Compound  System  Theory  Remark  Partial charge of the attacked aluminum from Bader analysis [e]  Bader charge q(O) of the leaving atom [e]  Partial charge (Bader) on the molecule's Cl [e]  Transferred-H Bader charge [e]
amorphous Zr2Al2O7  reaction Al-O + HCl → Al-Cl + H-O of one molecule with one Al-O bond, at one 2.08 Å bond picked as typical, with the attacked Al bonded to 5 O, and the leaving O to 2 Al and 2 Zr at angles of 91°, 94° and 109° to the bond, in the product  r²SCAN+rVV10  a learned potential made the glass; other bonds change too; the molecule falls apart with no barrier  2.47  -1.41  -0.81  0.61